First-principles data

When CuTa$_4$S$_8$ (No. 216) is calculated with DFT (r2SCAN), the V/N is 18.7 Å³/atom.
When Pt3Au7 (C2/m) is calculated with DFT (r2SCAN), the D(E$_F$) is 0.40 per eV per atom.